Computed values

According to RPBE//r2SCAN+rVV10, the etch step (*Si)(*SiH)2SiH → the surface without it + SiH2(g) (SiH2 leaving, with its neighbour's H) on Si(110) with a single hydrogen atom chemisorbed on each first-layer silicon atom (1.25 nm² cell) (remark: r2SCAN+rVV10 missed its lab check on barriers; a spin crossing wasn't calculated; a structure isn't fully relaxed; for the first to leave a perfect terrace; the products lie above the transition state; the saddle covers only part of the step) has an activation barrier of 2.84 eV.
At the HSE06-D3(BJ)//r2SCAN+rVV10 level, the reaction O-Si(SiCl3)Cl2* + glycol → O-Si(SiCl3)Cl(OCH2CH2OH)* + HCl (co-reactant's ligand exchange; following O-H* + Si2Cl6 → O-Si(SiCl3)Cl2* + HCl; the grafted Si is bonded to one O of the surface; SiCl3 = trichlorosilyl) on (101) face of α-cristobalite (SiO$_{2}$) bearing 4.9 single silanols (≡Si–OH) per square nanometre (1.63 nm² cell) (remark: r2SCAN+rVV10 missed its lab check on barriers; a higher saddle may lie on the way) shows an activation barrier (from the adsorbed state) of 0.68 eV, a transition-state energy (relative to the separated reactants) of -0.31 eV, a reverse barrier (from the adsorbed products) of 0.51 eV and an overall barrier (largest rise from any state to a later one, desorption included) of 0.71 eV.
At the HSE06-D3(BJ)//r2SCAN+rVV10 level, the etch step (*Ge)2(*GeH)Ge(OH) + H2O(g) + H2O(g) → (*Ge)(*GeH)Ge(OH)2 + *GeH + H2O(g) (H2O breaking the Ge-Ge back bond, with a second H2O as the proton's relay) on dimerized Ge(100)-(2×1) with one terminal Ge-H bond per dimer atom (1.28 nm² cell) (remark: r2SCAN+rVV10 missed its lab check on barriers) shows an activation barrier (from the adsorbed state) of 2.10 eV, a transition-state energy (relative to the separated reactants) of 1.17 eV and a reverse barrier (from the adsorbed products) of 1.07 eV.
At the rev-vdW-DF2 on r2SCAN+rVV10 geometries level, the reaction Mg-O + HF → Mg-F + H-O of one molecule with one Mg-O bond in glassy MgAl$_{2}$O$_{4}$ (at one 1.96 Å bond picked for a low transition state, with the attacked Mg bonded to 5 O, and the leaving O to 2 Al and 1 Mg at angles of 109° and 133° to the bond) (remark: barely checked against measurements; a learned potential made the glass; other bonds change too; probably about 0.2 eV too low, to judge by coupled cluster on molecules; the search is unsure in glasses with a metal; includes the molecule's move from another atom, where it may react more easily; the attacked bond doesn't fully break) shows an activation barrier (from the molecule's lowest state beside the bond) of 0.20 eV.
At the HSE06-D3(BJ)//r2SCAN+rVV10 level, the etch step COF2(g) → COF (on 1 As) + F (on 1 In) (COF2 breaking its C-F bond) on bare (110) facet of InAs (1.57 nm² cell) (remark: not checked against measurements; a higher saddle may lie on the way; the path starts from an adduct; the saddle covers only a later part of the step) shows an activation barrier (from the adsorbed state) of 0.67 eV, a transition-state energy (relative to the separated reactants) of 0.23 eV and an overall barrier (largest rise from any state to a later one) of 0.67 eV.
According to RPBE//r2SCAN+rVV10, the reaction NH3(g) → NH2* + H* (dissociative adsorption; NH2 goes to the Ga atom and H to the As atom) at two bonded surface atoms (bare Ga and bare As) on clean (110)-oriented GaAs surface (1.35 nm² cell) (remark: r2SCAN+rVV10 missed its lab check on barriers) has an activation barrier (from the adsorbed state) of 2.10 eV, a transition-state energy (relative to the separated reactants) of 1.39 eV and a reverse barrier of 1.03 eV.
According to HSE06-D3(BJ)//r2SCAN+rVV10, the ligand transfer F* + AlH(CH3)2 → H* + AlF(CH3)2, which hands H to a top Al atom (originally bonded to 3 O and 3 F) on fluorinated α-Al2O3(0001), with 15.3 F per nm² (1.37 nm² cell) (remark: r2SCAN+rVV10 missed its lab check on barriers; a lower path may exist) has an activation barrier (from the adsorbed state) of 1.62 eV, a transition-state energy (relative to the separated reactants) of 1.16 eV, a reverse barrier (from an intermediate) of 1.55 eV and an overall barrier (largest rise from any state to a later one, desorption included) of 1.62 eV.
According to rev-vdW-DF2 on r2SCAN+rVV10 geometries, the reaction La-O + H2 → La-H + H-O of one molecule with one La-O bond in glassy La$_{2}$Si$_{2}$O$_{7}$ (at the bond with the lowest transition state found) (remark: barely checked against measurements; a learned potential made the glass; probably about 0.2 eV too low, to judge by coupled cluster on molecules; the search is unsure in glasses with a metal; the attacked bond doesn't fully break; includes the molecule's move from another atom, where it may react more easily) has an activation barrier (from the molecule's lowest state beside the bond) of 0.34 eV.